Crystal  Space group  System  Theory  Remark  Result
isolated Ru adatom on graphene under 1.5% biaxial tensile strain  -  -  transition-state theory on rev-vdW-DF2 with r2SCAN+rVV10's prefactor  the same calculation in r2SCAN+rVV10 missed its lab check on barriers  hopping rate per path in the easiest direction at 25 °C 51 s⁻¹; hopping rate per path in the easiest direction at 100 °C 9700 s⁻¹; hopping rate per path in the easiest direction at 250 °C 3.9e+06 s⁻¹; hopping rate per path in the easiest direction at 400 °C 1.1e+08 s⁻¹
HfSiO4  I41/amd  B on Si's site next to Y on Hf's site, charge -1, spin 1/2, about Cs symmetry, nucleus: O with 1 B at 1.48 Å, 1 Hf at 2.20 Å and 1 Y at 2.44 Å, with the most spin  PBEsol on HSE06 geometries  -  ¹⁷O A$_{iso}$ -24.7 MHz; axial component of the ¹⁷O hyperfine tensor, (A∥ − A$_{iso}$)/2 -68.1 MHz; Voronoi atomic spin population ρ 0.433 electrons
hydroxylated monoclinic HfO2(-111), with 2.3 terminal OH, 2.3 bridging OH and 2.3 H2O per nm²  -  surface Hf atom (bonded to 6 O, and to O of the adsorbate; 2.0 Å below the adsorbate-free surface's top heavy atom) beside intact adsorbed MeOH, coverage 0.76 per nm²  HSE06 ΔSCF on r2SCAN+rVV10 geometries  its lab check passed, but had no case like this; less sure for a transition metal in a compound  hafnium 4f7/2 core-electron binding energy shift (ΔCEBE) from the same level in the substrate 0.30 eV
(110) surface of germanium with every outermost atom terminated by a single hydrogen atom  -  etch step (*Ge)(*GeH)2Ge• + CCl4(g) → (*Ge)(*GeH)2GeCl + CCl3(g) (the dangling bond taking Cl from CCl4), lateral cell size: 1.36 nm²  rev-vdW-DF2//r2SCAN+rVV10  not checked against measurements  energy of adsorption before reaction (negative = favourable) -0.35 eV; E(separated products) − E(separated reactants) -0.74 eV; energy of the adsorbed products relative to the separated reactants -1.01 eV; desorption energy of the gas-phase product 0.27 eV
rutile germanium(IV) oxide  -  Hg atom occupying a Ge lattice site, total magnetic moment 2 μB for q = 0 and 1 μB for q = -1  hybrid DFT (HSE06)  such values missed their lab check  Franck–Condon energy E$_{FC}$ in final charge state 0, from the ground-state geometry of initial charge state -1 0.81 eV; S$_{HR}$ in charge state 0, from the geometry of charge state -1 11; effective phonon energy at charge 0, 0/-1 configuration coordinate 62 meV; Franck–Condon energy E$_{FC}$ in final charge state -1, from the ground-state geometry of initial charge state 0 0.86 eV; S$_{HR}$ in charge state -1, from the geometry of charge state 0 12; effective phonon energy at charge -1, 0/-1 configuration coordinate 66 meV
non-crystalline In–Ga–Zn oxide with [In]:[Ga]:[Zn] = 2:3:1  -  O atom (bonded to 1 In, 1 Ga and 2 Zn; 3.31 Å from the defect) at interstitial H (charge +1; as a hydroxyl; nearest metals Ga at 2.6 Å, Zn at 2.6 Å, In at 2.7 Å, In at 2.7 Å and In at 2.7 Å)  HSE06 on r2SCAN geometries  such values missed their lab check; a learned potential made the glass; the structure isn't a minimum in HSE06; includes a lasting rearrangement of the glass  electric quadrupole coupling constant C_Q of the O-17 nucleus -4.61 MHz
diffusion of the pair of substitutional S and a vacancy on Ru sites in bulk RuAl  -  -  RPBE  the same calculation in r2SCAN missed its lab check; the defect's lowest form includes an antisite, and might come apart; a path might leave an antisite behind  migration barrier E$_m$ 1.96 eV
gas-phase reaction TiF$_4$ + PH$_3$ → Ti(PH$_2$)F$_3$ + HF  -  -  CCSD(T)//ωB97X-D3(BJ)  the same calculation in ωB97M-V missed its lab check on activation energies; its basis overbinds saddles with such heavy atoms, so the barrier is probably too low  enthalpy of activation at 298 K (singlet pathway, from separated reactants) 161.7 kJ/mol
a perfect crystal of fcc Cu  -  pulled normal to (335) at 0 K with the lateral lattice held and no shear, in its smallest cell, which allows no slip, tension positive  RPBE  -  normal stress under 0% tensile strain 0.0 GPa; normal stress under 3% tensile strain 5.1 GPa; normal stress under 6% tensile strain 9.1 GPa; normal stress under 9% tensile strain 12.3 GPa; normal stress under 12% tensile strain 14.7 GPa; normal stress under 15% tensile strain 16.4 GPa
α-quartz silicon(IV) oxide  P3$_2$21  P–H complex (P$_{\mathrm{Si}}$–H$_{\mathrm{i}}$), net magnetization 1 μB (q = +1), 0 μB (q = 0), metastable geometry for q = 0  HISS  it has rearranged away from the named sites; one charge is never the lowest (negative U); such values missed their lab check  photon energy of vertical emission on electron capture at charge +1, if radiative 3.32 eV; vertical optical transition energy for electron ionization at q = 0 7.41 eV; vertical emission energy for radiative hole capture at charge state 0 1.56 eV; vertical optical ionization energy, hole to the valence band, initial charge state +1 5.66 eV
the transition state for diffusion of N into the Al/Rh-terminated RhAl(110) surface  -  the most weakly bound atom of an adsorbed layer of 5.3 N atoms/nm² (4 per cell), with the others left on the surface, between its most stable site up to 2.15 Å deep and that 2.15 to 4.3 Å deep  rev-vdW-DF2  rough, as the saddle is mainly a motion of other atoms  lower frequency of the two N modes orthogonal to the reaction coordinate in a rigid host 466 cm-1; wavenumber ν̃ of the higher of two localised N modes across the path in a static lattice 781 cm-1
bare θ-TaN(0001), ending in Ta  -  C atom (in C2H5O; bonded to 3 H and C) of reacted EtOH (split into C2H5O (on Ta) and H (on Ta)), θ = 1.12 nm⁻²  RPBE ΔSCF on r2SCAN+rVV10 geometries  not checked against measurements; the surface is metastable, as it has a lower form; other products may be lower  core-level C 1s binding-energy shift (relative to C bonded to 3 H and C in gaseous EtOH, after adding the adsorbate-free surface's work function) -0.79 eV